First-principles data

Compound; System; Theory; Remark; Energy of the substitutional Al above the most stable state of Al there [eV]; Energy of the pair of substitutional Al and a vacancy on Cu sites above the most stable state of Al there [eV]
Al diffusion along the coincidence interface of Cu(111) with Mo(110); matched at 10:8 surface cells, rotated by 5.3°, Mo strained by 0.3% and -1.7%; RPBE; "the same calculation in r2SCAN missed its lab check; an idealized interface"; 0.00; 0.92
Al diffusion along the coincidence interface of Cu(111) with Al-terminated wurtzite AlN(0001); matched at 13:9 surface cells, rotated by 13.9°, AlN strained by -2.2% and -2.2%; RPBE; "the same calculation in r2SCAN missed its lab check; an idealized interface"; 0.00; 0.97